formula	space group	system	theory	remark	calculated direct gap Eg,dir [eV]	experiment
TlF	Pmmn	(010) surface, 17.8 Å film	HSE	-	4.623	-
SrTa2O6 (strontium metatantalate)	P-31m, no. 162	(11-20) surface, 7.9 Å film	HSE	-	5.914	bulk SrTa2O6 (orthorhombic, Pnma): band gap = 4.4 eV
MgNbOsGa	F-43m, no. 216	-	HISS+SOC	-	1.433	-
gray tin (tin)	-	(311) surface, 5.9 Å film, hydrogen-capped	r²SCAN+rVV10	-	1.613	bulk Sn (α (gray tin), Fd-3m): band gap = 0.0 eV (zero-gap)
HgZn3Se4(11-20) slab	P3m1, no. 156	8.1 Å film	HSE	-	2.402	-
SrSiAs2O8	C2/m	(100) surface, 3.9 Å film	r²SCAN	-	0.657	-
Ga5PAs4	Imm2	(100) surface, 7.9 Å film	HSE06@PBE	-	1.702	bulk GaP0.2As0.8 (alloy, F-43m): band gap = 1.65 eV (300 K, direct, electroreflectance)
GeSi2	I41/amd	(110) surface, 8.3 Å film, hydrogen-capped	HSE	-	2.098	-
CuGeSiP3	-	(010) thin film, about 8 Å thick (on the ordered crystal's own axes), with As for the outermost P	LDA	doubtful: the gap is so narrow that the bands may be crossed or inverted	0.105	-
NaGeP	P63mc	(11-20) surface, 3.6 Å film	GGA-PBEsol	-	0.945	-
BaPb2F5I(100) slab	P4/nmm, no. 129	9.0 Å film	HSE	-	4.106	-
WMoSe2Te2	C2/m, no. 12	ultrathin sheet, 1 layer	rev-vdW-DF2	-	1.327	-